Calculations on monoclinic Ga2Nd2CaO7 (511) [Cc] with r2SCAN yield an E_surf of 1.3 J/m².
Calculations on tetragonal PtNi4B2S (001) [I4/mcm] (spin-restricted) with r2SCAN (remark: perhaps lowered by a distortion) yield an E_surf of 0.6 J/m².
Calculations on orthorhombic Sc5As2S (111) [Pnma] with r2SCAN yield an E_surf of 1.2 J/m².
With r2SCAN, we obtain for monoclinic Pd15MnS16 (021) [C2/m] an E_surf of 0.9 J/m².
With r2SCAN, we obtain for the (10-11) surface of Sc6ThHf7N14 [R-3] an E_surf of 1.9 J/m².
With r2SCAN, we obtain for orthorhombic Cu2Pt5Si (031) [Pbam] an E_surf of 1.7 J/m².
With r2SCAN+D4, we obtain for the (001) surface of NbTe2Br2 [C2/m] an E_surf of 0.1 J/m².
Calculations on the (112) surface of ZrIr [Pmma] with r2SCAN yield an E_surf of 1.8 J/m².
Calculations on rhombohedral BAsO3 (11-20) [R3c] with r2SCAN yield an E_surf of 0.3 J/m².
Calculations on hexagonal Sn3Sc2Ca3 (10-10) [P6_3/mcm] with r2SCAN yield an E_surf of 0.8 J/m².
With r2SCAN, we obtain for trigonal CoFe2 (01-12) [P-3m1] an E_surf of 2.7 J/m².
With r2SCAN, we obtain for tetragonal Be2CdCaF8 (103) [I-4] an E_surf of 0.7 J/m².
With r2SCAN+rVV10, we obtain for orthorhombic CdLu2Se4 (013) [Imma] an E_surf of 0.7 J/m².
With r2SCAN+rVV10, we obtain for rhombohedral V4Sr7O17 (02-21) [R-3m] (remark: may be polar) an E_surf of 0.9 J/m².
With r2SCAN, we obtain for cubic RhPrTe (210) [F-43m] an E_surf of 0.9 J/m².
Calculations on monoclinic FeMn2N3 (010) [C2/c] with r2SCAN yield an E_surf of 1.2 J/m².
With r2SCAN+rVV10, we obtain for the (101) surface of bismuthinite (Bi2S3) an E_surf of 0.4 J/m².
Calculations on the (110) surface of Cd2Nb2O7 [Ima2] with r2SCAN yield an E_surf of 1.1 J/m².
Calculations on rhombohedral Re5WZr3 (10-17) [R-3] with r2SCAN yield an E_surf of 3.1 J/m².
Calculations on orthorhombic RhSr (010) [Cmcm] with r2SCAN yield an E_surf of 0.5 J/m².
With r2SCAN+U+rVV10, we obtain for monoclinic AuCu2O4 (100) [C2/c] an E_surf of 1.5 J/m².
With r2SCAN, we obtain for tetragonal SnSiO4 (321) [I4_1md] an E_surf of 1.0 J/m².
With r2SCAN, we obtain for tetragonal InCu15LiB15S32 (101) [P-4] an E_surf of 0.4 J/m².
Calculations on triclinic Ba24HgHf5O36 (010) [P1] with r2SCAN (remark: may be polar) yield an E_surf of 0.7 J/m².